Computed values

crystal, symmetry, case, method, remark, substitutional energy [eV]
La2FeAlO6, C2/m, "Zn replacing Al (Zn_Al), 1 in every 4 substituted", HSE, not the ground state; doubtful: it includes the strain energy of another functional's geometry, 6.19